{"compound": "tetragonal MgZr2Nb", "space_group": "P4/mmm", "method": "r²SCAN", "reflectance (450 nm) [%]": 51, "reflectance (550 nm) [%]": 54, "reflectance (633 nm) [%]": 48, "reflectance (650 nm) [%]": 48}
{"compound": "Sc4AsP2S", "space_group": "P2/m", "method": "r²SCAN", "reflectance (450 nm) [%]": 38, "reflectance (550 nm) [%]": 36, "reflectance (633 nm) [%]": 33, "reflectance (650 nm) [%]": 33}
{"compound": "hexagonal Nb4SnB2P", "space_group": "P-6m2", "method": "r²SCAN", "reflectance (450 nm) [%]": 48, "reflectance (550 nm) [%]": 50, "reflectance (633 nm) [%]": 54, "reflectance (650 nm) [%]": 53}
{"compound": "trigonal Hf2NbC3", "space_group": "P-3m1", "method": "r²SCAN", "reflectance (450 nm) [%]": 39, "reflectance (550 nm) [%]": 37, "reflectance (633 nm) [%]": 31, "reflectance (650 nm) [%]": 31}
{"compound": "tetragonal Y3TiPd12", "space_group": "P4/mmm", "method": "r²SCAN", "reflectance (450 nm) [%]": 56, "reflectance (550 nm) [%]": 50, "reflectance (633 nm) [%]": 52, "reflectance (650 nm) [%]": 53}
{"compound": "Ba3In4Ge2", "space_group": "C2/m", "method": "r²SCAN", "reflectance (450 nm) [%]": 44, "reflectance (550 nm) [%]": 43, "reflectance (633 nm) [%]": 46, "reflectance (650 nm) [%]": 46}
{"compound": "tetragonal In3Al", "space_group": "P4/mmm", "method": "r²SCAN", "reflectance (450 nm) [%]": 93, "reflectance (550 nm) [%]": 93, "reflectance (633 nm) [%]": 93, "reflectance (650 nm) [%]": 92}
{"compound": "hexagonal LaAu2", "space_group": "P6/mmm", "method": "r²SCAN", "reflectance (450 nm) [%]": 48, "reflectance (550 nm) [%]": 47, "reflectance (633 nm) [%]": 64, "reflectance (650 nm) [%]": 68}
{"compound": "orthorhombic Sc2HfPd3", "space_group": "Cmmm", "method": "r²SCAN", "reflectance (450 nm) [%]": 23, "reflectance (550 nm) [%]": 41, "reflectance (633 nm) [%]": 57, "reflectance (650 nm) [%]": 59}
{"compound": "tetragonal LaPd2Zn9", "space_group": "I41/amd", "method": "r²SCAN", "reflectance (450 nm) [%]": 57, "reflectance (550 nm) [%]": 66, "reflectance (633 nm) [%]": 65, "reflectance (650 nm) [%]": 66}
{"compound": "monoclinic Ho7Au2Te2", "space_group": "C2/m", "method": "r²SCAN", "reflectance (450 nm) [%]": 35, "reflectance (550 nm) [%]": 44, "reflectance (633 nm) [%]": 50, "reflectance (650 nm) [%]": 50}
{"compound": "orthorhombic La3Pd3Cu2", "space_group": "Cmcm", "method": "r²SCAN", "reflectance (450 nm) [%]": 47, "reflectance (550 nm) [%]": 45, "reflectance (633 nm) [%]": 53, "reflectance (650 nm) [%]": 54}